Calculated properties

crystal & space group & theory & result \\
\hline
C6H10N4 & P21/c & r²SCAN+SOC & spin-orbit-induced spin splitting in the valence band 0.00 meV; linear-in-k valence-band spin-splitting parameter 0.00 eV Å; SOC-induced conduction-band spin splitting 0.00 meV; spin-splitting strength α in the conduction band 0.00 eV Å \\
ZrTiSbP & P-6m2 & r2SCAN meta-GGA & λ$_{dip}$ (reflectance) 500 nm; reflectance at the dip 45 % \\